Within r2SCAN, the (11-20) surface of ScCo2ZnGe2 [P-3m1] (5.9 Å film) is found to have a mean distance to the nearest neighbour of 2.417 Å, a distance between the film's outermost nuclei of 4.319 Å and a shortest distance between two atoms of 2.313 Å. The (110) surface of Zr3TiRh4 [P4/mmm] (4.4 Å film) was studied in r2SCAN, where its mean distance to the nearest neighbour equals 2.632 Å, its distance between the film's outermost nuclei equals 2.354 Å and its shortest distance between two atoms equals 2.497 Å. BaAl2Te4(100) [P4/nbm, tetragonal] (12.7 Å thick layer) was studied in HSE06, where its mean distance to the nearest neighbour equals 2.762 Å, its distance between the film's outermost nuclei equals 11.54 Å and its shortest distance between two atoms equals 2.615 Å. The (100) surface of Ca2Rh2Sb [C2/c] (9.6 Å film) was studied in PBEsol, where its mean distance to the nearest neighbour equals 2.704 Å, its distance between the film's outermost nuclei equals 7.693 Å and its shortest distance between two atoms equals 2.544 Å.